crystal & symmetry & case & functional & result \\
\hline
ordered Sc$_{0.4}$In$_{0.4}$Al$_{0.2}$N & R3m, #160 & +0.8% equibiaxial strain in (0001) & DFT-PBEsol & calculated E$_{g}$ 0.98 eV \\
MgCd$_{2}$ & Fd$\bar{3}$m, #227 & at the lattice parameters of MgZn$_{2}$ & DFT-PBE & compression modulus 196 GPa \\
B33 HfPt & - & - & DFT-PBE & N(E) within ~0.2 eV of E$_{F}$ 0.487 states/eV per atom; average v$_{F}$ 4.187 10⁵ m/s \\
PdNi$_{7}$ & C2/m, #12 & - & WC & net magnetization 0.60 μ_B/atom \\
SnTi$_{4}$C$_{3}$Ge$_{2}$ & P3m1, #156 & - & DFT-PBE & volume 16.9 Å3/atom \\
Hf3TiO8 & Cmmm & - & AM05+U & average electron effective mass 1.44 m0 \\
ZrTa2Nb3N6 & Cm & -0.75% uniaxial strain along [001] & DFT-PBEsol & a 12.18 angstrom; lattice parameter b 2.990 angstrom; c 7.501 angstrom; density ρ 10.66 g/cm3; avg. NN distance r$_{NN}$ 2.175 angstrom; shortest center-to-vertex distance in the Nb coordination polyhedron 2.173 angstrom \\
InGa3N3As & P3m1 & - & PBE+D3 & N(E) within ~0.2 eV of E$_{F}$ 0.118 states/eV per atom \\
Er2Co3Si5 & Ibam & - & DFT-PBE & ΔH$_{f}$ -0.77 eV atom⁻¹ \\
ordered In$_{0.5}$Sc$_{0.5}$N & C2/m, #12 & - & PET-OMat-S (machine-learned potential) & volume 12.3 Å3/atom \\
HfW2NbC4 & Pmm2 & - & MACE-MPA-0 (machine-learned potential) & volume 11.2 Å3/atom \\
ZnMnSeTe & Pm & - & MACE-MPA-0 (machine-learned potential) & ΔH$_{f}$ -0.29 eV atom⁻¹ \\